First-principles data

Compound; Case; Functional; Remark; Result
low-density a-InGaZnO4 (ρ = 4.75 g/cm³); "In atom (bonded to 4 O and 1 H; to 5 O without the defect; 1.97 Å from the defect) at an O vacancy holding one H (charge +1; as H on metal; the missing O was bonded to 3 In; nearest metals In at 2.2 Å, In at 2.2 Å, In at 3.0 Å, Zn at 3.2 Å and In at 3.7 Å)"; LAK on r2SCAN geometries; "such values missed their lab check, which had only other elements; a learned potential made the glass"; quadrupole coupling C_Q of ¹¹⁵In 221 MHz
amorphous indium-gallium oxide (1:1 In:Ga); In atom (bonded to 6 O at 2.10 to 2.40 Å), defect-free, quenched sample 4; r2SCAN; "such values missed their lab check, which had only other elements; a learned potential made the glass"; "quadrupole coupling C_Q of ¹¹⁵In 161 MHz; field-gradient asymmetry η 0.69"